Formula & Space group & Functional & Remark & Formation energy [eV/atom] \\
\hline
tetragonal CoFeS2 & P-4m2 & r2SCAN+rVV10 & - & -0.43 \\
cubic AlCu4Sc & F-43m & HSE06 & doubtful: it includes the strain energy of another functional's geometry & -0.30 \\
rhombohedral Ga2In2N3Sb & R3m & HSE06 & - & 0.15 \\
tetragonal Bi2SnZn & I-42d & PET-OMat-S (machine-learned potential) & - & 0.10 \\
monoclinic Sc2SrTe4 & P2/m & GAM & - & -0.91 \\
RbK2Cu3AsP & R3m & MACE-MPA-0 (machine-learned potential) & - & -0.31 \\
tetragonal HfRh6Ta & P4/mmm & BEEF-vdW & - & -0.68 \\
cubic CNNb2Ti6 & Fm-3m & RPA@r2SCAN & - & -0.50 \\
cubic Ba4OTe3 & Pm-3m & r2SCAN+D3(BJ) & - & -1.96 \\
cubic AuCo4Ti & F-43m & PBEsol & doubtful & -0.17 \\
tetragonal GePdZr2 & P4/mmm & LDA & - & -0.66 \\
monoclinic Au2HgSSe3Si & Cm & PBEsol+D3(BJ) & doubtful: it includes the strain energy of another functional's geometry & -0.05 \\